DFT results

- Li2IrIn (space group F-43m): GGA-PBE formation energy per atom -0.27 eV atom⁻¹
- VCl2·H2O (space group Cmcm): r2SCAN+rVV10 maximum on-site magnetic moment 2.22 Bohr magnetons, Js 0.00 T, energetic preference for ferromagnetism over the lowest-lying alternative ordering -122 meV per magnetic atom
- Li7Rh (space group Pmna): r²SCAN total magnetic moment per atom 0.00 μB per atom
- MnHf(BO3)2 (space group R-3), start: r²SCAN: spin-polarised G0W0@r2SCAN energy of the lowest unoccupied d state above the CBM (G0W0 from r2SCAN) 0.00 eV
- Rb2BaCrBr6 (space group P-1): r2SCAN+rVV10 formation energy per atom -1.84 eV atom⁻¹
- BaRuTeO6 (space group P312): r²SCAN formation energy per atom -1.71 eV atom⁻¹
- ThV6Sn6 (space group P6/mmm): r2SCAN+rVV10 total magnetic moment per atom 0.00 μB per atom
- CsCoFeO4 (space group I-4): r2SCAN+rVV10 total magnetic moment per atom 0.00 μB per atom